Calculated properties

Q: What does r²SCAN give for cubic Ni₇Sc (space group Fm-3m, no. 225)?
A: The distance between nearest nickel atoms is 2.53 angstrom and the distance between the nearest scandium and nickel atoms is 2.53 angstrom.

Task: estimate the r2SCAN+rVV10 result for rhombohedral BaBr₆Na₂Sr (space group R3, no. 146).
Answer: distance between the nearest sodium and bromine atoms 2.87 angstrom, distance between the nearest strontium and bromine atoms 3.04 angstrom and distance between the nearest barium and bromine atoms 3.17 angstrom

Task: estimate the r²SCAN result for Pt2PdGa (space group P4/mmm).
Answer: distance between the nearest platinum and gallium atoms 2.75 angstrom and distance between the nearest platinum and palladium atoms 2.75 angstrom

Task: estimate the r2SCAN+U result for triclinic Cr₂MgO₁₆P₄Sb₂ (space group P-1, no. 2).
Answer: distance between the nearest phosphorus and oxygen atoms 1.49 angstrom, distance between the nearest chromium and oxygen atoms 1.98 angstrom, distance between the nearest antimony and oxygen atoms 2.00 angstrom and distance between the nearest magnesium and oxygen atoms 2.03 angstrom

Task: estimate the r²SCAN result for tetragonal CFePdY₂ (space group P4/mmm, no. 123).
Answer: distance between the nearest iron and carbon atoms 1.85 angstrom, distance between the nearest yttrium and carbon atoms 2.48 angstrom and distance between the nearest yttrium and palladium atoms 3.09 angstrom

Task: estimate the r²SCAN result for tetragonal CuNi₂Ti₂ (space group P4/mbm, no. 127).
Answer: distance between the nearest titanium and nickel atoms 2.40 angstrom and distance between the nearest nickel and copper atoms 2.62 angstrom

Task: estimate the r²SCAN result for monoclinic AlLaMg₁₁ (space group C2/m, no. 12).
Answer: distance between the nearest magnesium and aluminum atoms 2.92 angstrom, distance between nearest magnesium atoms 2.92 angstrom and distance between the nearest lanthanum and magnesium atoms 3.60 angstrom

Q: What does r2SCAN+rVV10 give for monoclinic Al₂Ba₂CaSb₄ (space group C2/m, no. 12)?
A: The distance between the nearest aluminum and antimony atoms is 2.61 angstrom, the distance between the nearest calcium and antimony atoms is 3.15 angstrom and the distance between the nearest barium and antimony atoms is 3.52 angstrom.

Q: What does r2SCAN+rVV10 give for GeICl (space group Pnma)?
A: The distance between the nearest germanium and chlorine atoms is 2.33 angstrom and the distance between the nearest germanium and iodine atoms is 2.85 angstrom.

Q: What does r²SCAN give for monoclinic Pd₂Pt₂Sn (space group C2/m, no. 12)?
A: The distance between the nearest palladium and tin atoms is 2.76 angstrom and the distance between nearest platinum atoms is 2.77 angstrom.

Q: What does r2SCAN+U give for monoclinic iron(III) hydrogen pyrophosphate (space group P2₁/c, no. 14)?
A: The distance between the nearest hydrogen and oxygen atoms is 0.98 angstrom, the distance between the nearest phosphorus and oxygen atoms is 1.50 angstrom and the distance between the nearest iron and oxygen atoms is 1.94 angstrom.

Task: estimate the r²SCAN result for tetragonal AgAu₂Pd (space group P4/mmm, no. 123).
Answer: distance between nearest gold atoms 2.87 angstrom and distance between the nearest palladium and silver atoms 2.87 angstrom